## first intermediate in the aqueous oxidation of the Ge-Ge bond of GeH2(OH)-GeH3 (a cluster model of germanium) by H2SO5, 3 further explicit waters, etchant at 1 mol/L, its parts already together, multistep oxidation; at this point: adduct
B3LYP-D4/C-PCM results
Ge–Ge(leaving group) distance: 2.435 Å

## the second transition state in the aqueous cleavage of the Ge-Ge bond of Ge(OH)2-Ge on an edge of a ten-atom cage cut from germanium and capped with H, as on a (100) face (a cluster model of germanium) by F⁻, 3 further explicit waters, etchant at 1 mol/L, associative path; at this point: Ge-Ge breaks
B3LYP-D4/C-PCM results
Ge–Ge(leaving group) distance: 3.628 Å
magnitude of the imaginary frequency ν‡: 34 1/cm